Calculated properties

formula & space group & system & theory & remark & result \\
\hline
Ru3WSi2 & P4/mmm & - & PET-OMat-S (machine-learned potential) & - & V/N 13.4 Å3/atom \\
TaHf2N & Cmmm & in the Hf2ZrN lattice & hybrid DFT (HSE06) & - & N(E) within ~0.2 eV of EF 0.368 states/eV per atom \\
Sn4AuPd & P4/mmm & - & OFR2 & - & V/N 23.5 Å3/atom \\
HgMg3Se4 & Cmmm & - & SevenNet-l3i5 (machine-learned potential) & - & V/N 22.1 Å3/atom \\
TaTiSi2 & P2/m & in the TiTaAl2 lattice & HISS & - & calculated energy band gap 0.00 eV \\
RuLaK2O6 & Fm-3m & - & DFT-PBEsol & - & lowest Γ-point phonon frequency excluding acoustic modes (imaginary reported as negative) 21.16 cm^-1 \\
Cs2KInBr4 & P2/m & at 3 GPa & DFT-PBEsol & - & V/N 35.0 Å3/atom \\
Zn2MgSeTeS & Cm & - & OFR2 & - & V/N 24.1 Å3/atom \\
Ca2PdAu & Immm & - & DFT-PBEsol & - & N(E) within ~0.4 eV of EF 0.442 states/eV per atom \\
Pb2CdS2Se & P-3m1 & - & DFT-PBEsol & - & formation enthalpy -0.53 eV/atom \\
In3PSb2 & P3m1 & - & rMS-RPBEl & - & N(E) within ~0.2 eV of EF 0.046 states/eV per atom \\
Ti2MoRu & Fm-3m & - & WC & without LO-TO splitting & maximum zone-center phonon frequency (no LO-TO splitting) 273 cm^-1 \\
TlRbGeCl5Br & Imm2 & - & DFT (r2SCAN) & - & V/N 27.8 Å3/atom \\
InGa2Al2As5 & I-4m2 & - & PET-OMAD-S (machine-learned potential) & - & K0 63 GPa \\
PbSnMg2PAs3 & P1 & - & DFT-PBEsol & - & K0 50 GPa \\
In2B3N5 & I-4m2 & at 2 GPa & DFT-PBEsol & - & V/N 8.9 Å3/atom \\
Bi2RbNaS4 & C2 & - & SevenNet-0 (machine-learned potential) & - & formation enthalpy -0.71 eV/atom \\
TiHf2Se3Te3 & P3m1 & under 1 GPa & rev-vdW-DF2 & - & V/N 26.2 Å3/atom \\
Ca2KRbP2 & P4mm & in the RbKCa2As2 lattice & DFT-PBEsol & without LO-TO splitting & maximum zone-center phonon frequency (no LO-TO splitting) 232 cm^-1 \\
SnCu2BeSe2S2 & C2 & - & r2SCAN+SOC & - & harmonic average of the effective mass of holes over crystal directions 0.342 m_0; mixing energy relative to BeCu2SnSe4 and BeCu2SnS4 in the I-4 structure 7.718 meV/atom \\
Cu5Co & Cmmm & - & DFT-PBEsol & - & longitudinal sound speed in the polycrystalline material 5.267 km s⁻¹; shear sound speed (polycrystalline) 2.605 km s⁻¹; Debye temperature (elastic) 389.5 K \\
K3BrCl2F6 & C2/m & - & HISS & - & electron effective mass m* 0.99 m_0 \\
BiInO3 & R3c & - & GW (G₀W₀@r2SCAN) & - & calculated energy band gap 4.18 eV \\
Ta3Pd & Cmmm & - & DFT (LDA) & - & shear sound speed (polycrystalline) 2.048 km s⁻¹; Debye temperature (elastic) 270.6 K \\
W3Ta2Mo & P-3m1 & - & r2SCAN+SOC & - & V/N 16.4 Å3/atom \\
SiGeCl4 & Pmn21 & - & DFT (LDA) & without LO-TO splitting & maximum zone-center phonon frequency (no LO-TO splitting) 608 cm^-1 \\
Au2Zr3Hf & P4mm & - & DFT-PBEsol & - & formation enthalpy -0.44 eV/atom \\
MgCdO2 & R3m & - & DFT (LDA) & doubtful: it includes the strain energy of another functional's geometry & relative energy vs. the R-3m polymorph 104.1 meV/atom \\
SnTaS3Se & P3m1 & - & r2SCAN+rVV10 & - & lattice constant a 3.562 Å; c-axis length 12.02 Å; density 5.971 g cm⁻³; ⟨dNN⟩ 2.542 Å \\
Sc3ZrAs2 & P-4m2 & - & DFT-PBEsol & - & lowest Γ-point phonon frequency excluding acoustic modes (imaginary reported as negative) 124.3 cm^-1; ρab (phonon-limited, 300 K) 38.34 μΩ cm; e-ph resistivity at room temperature (I ∥ c) 106.3 μΩ cm; λ 0.359; conduction-electron mean free path at room temperature 3.659 nm \\
Al3Ga2NPAs3 & Cm & - & PBEsol+D3(BJ) & doubtful: it includes the strain energy of another functional's geometry & mixing energy relative to Ga5NPAs3 and Al5NPAs3 in the Cm structure 44.61 meV/atom \\
Cu2GaScO4 & P-3m1 & m/n superlattice, m = 1, n = 1 & DFT-PBEsol & doubtful: two programs disagree under PBEsol & average lattice thermal conductivity at room temperature 13.99 W m-1 K-1; c-axis phonon thermal conductivity κph at room temperature 18.64 W m-1 K-1; mean κ_lat of the monoisotopic crystal at room temperature 14.21 W m-1 K-1 \\